| crystal | method | remark | reaction energy E_rxn, non-interacting separate adsorbates [eV] |
|---|---|---|---|
| SiN* dissociation to N* and Si* on the Ru(0001) surface | rev-vdW-DF2 | not checked against measurements | -0.55 |
| breakdown of Mo(CH₂CHCHCH₂)₂ already adsorbed on molybdenum (110) into Mo(CH₂CHCHCH₂)* and CH₂CHCHCH₂* | rev-vdW-DF2 | this method puts whole depositions too far uphill | -0.13 |